DFT results

Fe3Co3Pd2 (space group Fmmm) was studied in EAM (force field), where its volume equals 12.4 Å³ per atom. Within HSEsol, PdCo₂Fe₂Ni₂ (space group Cm, monoclinic) (R3m order with 25% unlike pairs) is found to have a theoretical band gap of 0.00 eV. Within EAM (force field), Cu₄Ag₂Ni (space group R3m, rhombohedral) is found to have a bulk modulus of 117 GPa. V₅S₄ (space group I4/m, tetragonal) was studied in r2SCAN meta-GGA, where its density of states within about 0.2 eV of the Fermi level equals 0.604 states/eV per atom. AlMn₅Pt₆ (space group C2/m, monoclinic) was studied in DFT (PBEsol) (remark: not the ground state), where its volume equals 14.4 Å³ per atom. W₂VTa (space group Fm-3m, cubic) was studied in vdW-DF2 (remark: without LO-TO splitting), where its highest zone-center phonon frequency equals 237 cm⁻¹. Within SevenNet-l3i5+D3(BJ) (machine-learned potential), Zn₂Hg₄MgS₇ (space group Imm2, orthorhombic) is found to have a shear modulus (Hill average) of 15.11 GPa, a Young's modulus (Hill average) of 41.87 GPa, a Poisson's ratio (Hill average) of 0.386, a longitudinal speed of sound in a polycrystal of 3.689 km/s, a transverse speed of sound in a polycrystal of 1.590 km/s and an elastic Debye temperature of 186.8 K. Ir₂FeCr (space group Pmmm, orthorhombic) (+1% biaxial strain in the (001) plane) was studied in MACE-MPA-0 (machine-learned potential), where its energy relative to the unstrained cell equals 4.724 meV/atom and its mean in-plane stress, positive in tension equals 5.525 GPa.